Simulation summary

Cs4Tl3InI8 (space group P-3m1, #164) was studied in PBE, where its energy of mixing from CsTlI2 and CsInI2 in the P-3m1 structure equals 0.051 meV/atom, its shear modulus (Hill average) equals 4.36 GPa, its Young's modulus (Hill average) equals 11.68 GPa, its elastic constant C11 equals 15.11 GPa, its elastic constant C12 equals 10.40 GPa and its elastic constant C13 equals 9.47 GPa.